r²SCAN run on Ba2Sn3O8 [C2/m] finished: density of states effective mass for electrons = 0.39 m0, CB effective density of states at 300 K = 6e+18 per cm³, energy separation to the next conduction band = 3.10 eV, effective mass (holes) = 2.7 m0, m_h* (DOS) = 4.4 m0, VB effective density of states at 300 K = 2.3e+20 per cm³
r²SCAN run on Zr4InGa [P4/mcc] finished: Im ε_inter at ħω = 0.5 eV = 70, Im ε_inter at ħω = 0.75 eV = 35, Im ε_inter at ħω = 1 eV = 28, Im ε_inter at ħω = 1.25 eV = 23, Im ε_inter at ħω = 1.5 eV = 17, Im ε_inter at ħω = 2 eV = 16
r²SCAN run on Sr4PdO6 [R-3c] finished: Pd 4d PDOS per atom integrated over occupied states = 7.9, occupied Pd 4d band centre relative to the VBM = -3.67 eV, O 2p PDOS per atom integrated over occupied states = 5.2, occupied O 2p band centre relative to the VBM = -1.84 eV
r²SCAN+rVV10 run on CuPd3O8 [C2/m] finished: energy above hull (E_hull) = 122 meV atom⁻¹, cohesive energy per atom = 3.76 eV per atom, ρ = 6.37 g/cm3
r²SCAN run on YRuSn [P-62m] finished: Y 4d PDOS per atom integrated over occupied states = 2.0, occupied Y 4d band center relative to the Fermi level = -2.15 eV, Ru 4d PDOS per atom integrated over occupied states = 7.6, occupied Ru 4d band center relative to the Fermi level = -1.66 eV, Sn 5s PDOS per atom integrated over occupied states = 1.3, occupied Sn 5s band center relative to the Fermi level = -7.77 eV
r²SCAN run on Sr2AuGeSi2 [Fmmm] finished: worst-axis resistivity scaling figure of merit ρ_0 × λ = 138 ×10⁻¹⁶ Ω m²
r²SCAN+U run on YMnW2O8 [P-1] finished: ΔE to next VB (same spin) = 0.49 eV
r²SCAN+rVV10 run on BiIn3Br6 [P21/c] finished: atomic volume = 34.1 Å³ per atom
r²SCAN shifted to the HSE06 gap run on Li3AlSb2 [Ibam] finished: refractive index in the long-wavelength limit = 3.18, ε_inf = 10.1, index of refraction n for 589 nm light = 3.96, birefringence in the long-wavelength limit = 0.288, optical anisotropy Δn (589 nm) = 0.680, E_onset (direct absorption, α = 1/μm) = 1.67 eV
r²SCAN+U+rVV10 run on CdI2-type vanadium(II) iodide [P-3m1] finished: absolute value of the nuclear quadrupole coupling constant of iodine = 109 MHz, max. NQR freq. (I) = 32.6 MHz
r²SCAN run on Cs3LaF7 [Cm] finished: VBM offset between the two spin channels = 0.01 eV, spin splitting between the conduction band edges = 5.71 eV
r²SCAN run on δ-Y2S3 [P21/m] finished: bulk elastic modulus = 71 GPa